ScAlZrSe5 (Pnma) by r2SCAN+rVV10 => heat of formation -1.49 eV atom⁻¹
MgFe2RuO6 (R3) by r2SCAN => heat of formation -1.73 eV atom⁻¹
W5O12 (P2_13) by r2SCAN+U => heat of formation -2.02 eV atom⁻¹
CrBi3As (P-1) by r2SCAN+rVV10 => heat of formation -0.09 eV atom⁻¹